Calculated properties

r2SCAN ΔSCF on r2SCAN+rVV10 geometries run on bare monoclinic HfO2(001), Si atom (bonded to 3 C and Cl) of intact adsorbed SiMe3Cl, coverage 0.95 per nm² (remark: not checked against measurements; the surface is metastable, as it has a lower form; at best metastable, as a reacted form is lower; a bond of the surface opens) finished: core-level Si 2p3/2 binding-energy shift (relative to Si bonded to 3 C and Cl in gaseous SiMe3Cl) = 0.59 eV, initial-state part of the Si 2p3/2 shift (relative to Si bonded to 3 C and Cl in gaseous SiMe3Cl) = 1.58 eV, final-state (screening) part of the Si 2p3/2 shift (relative to Si bonded to 3 C and Cl in gaseous SiMe3Cl) = -0.99 eV